Simulation summary

At the r2SCAN level, ScMgIrPt (space group P4mm) shows a plasma frequency of 3.42 eV, an rms Fermi velocity ⟨v_F²⟩^(1/2) of 6.02 ×10⁵ m/s, a product of electrical resistivity ρ and carrier mean free path λ of 27.4 ×10⁻¹⁶ Ω m², a ħω_p,min of 3.12 eV, a largest principal plasma frequency of 3.94 eV and a ρλ product along the best axis of 19.9 ×10⁻¹⁶ Ω m².
At the r2SCAN+rVV10 level, C6H6AsBrO3 (space group P21/c) shows an As 4p orbital occupancy per atom of 1.4, an occupied As 4p band centre relative to the VBM of -5.40 eV, an O 2p orbital occupancy per atom of 4.9, an occupied O 2p band centre relative to the VBM of -3.23 eV, a Br 4p orbital occupancy per atom of 5.0 and an occupied Br 4p band centre relative to the VBM of -1.77 eV.